Calculated properties

crystal  space group  theory  result
ScAlP2  P3m1, no. 156  PET-MAD-S 1.6 (machine-learned potential)  Hill shear modulus 17.06 GPa; polycrystalline Young's modulus (Hill) 47.44 GPa; single-crystal elastic constant C11 103.3 GPa; single-crystal elastic constant C12 52.27 GPa; single-crystal elastic constant C13 55.26 GPa; single-crystal elastic constant C33 119.0 GPa
KNa3I4  Pm-3m  PET-OMAD-S (machine-learned potential)  Hill shear modulus 7.48 GPa; polycrystalline Young's modulus (Hill) 18.99 GPa; highest phonon frequency at q = 0 for the cell used in the calculation 151.2 cm^-1; alloy formation enthalpy from the Fm-3m parent compounds NaI and KI 23.08 meV atom⁻¹; Poisson's ratio (Hill) 0.270; longitudinal wave speed cL in a polycrystal 2.579 km s⁻¹